[DFT-r2SCAN] HfZrO4 (Pc), La on Zr's site next to a vacancy of O, on the O site with 1 Hf + 2 Zr neighbours at a mean 2.11 Å, net spin 1 μB at charge 0 and 0 μB at charge -1 (remark: such values missed their lab check): Franck–Condon relaxation energy in charge state 0 after a vertical transition from charge state -1 = 0.78 eV, electron–phonon coupling strength (Huang–Rhys factor) in charge state 0, from the geometry of charge state -1 = 19, ħω_eff, charge state q = 0, along the 0/-1 configuration coordinate = 32 meV, Franck–Condon relaxation energy in charge state -1 after a vertical transition from charge state 0 = 0.71 eV, electron–phonon coupling strength (Huang–Rhys factor) in charge state -1, from the geometry of charge state 0 = 17, ħω_eff, charge state q = -1, along the 0/-1 configuration coordinate = 31 meV